Compound; Symmetry; Functional; r2SCAN spin splitting at the valence band maximum [meV]; r2SCAN Rashba coefficient αR at the valence band maximum [eV Å]; Uniaxial share of the spin texture around the valence band maximum, calculated with r2SCAN [%]; r2SCAN overall share of valence-band-edge spins along a single axis [%]; Conduction-band-edge spin splitting calculated with r²SCAN [meV]
hexagonal ZnSrOS; P63mc; r2SCAN with spin-orbit coupling; 2; 0.09; 50; 49; 0.000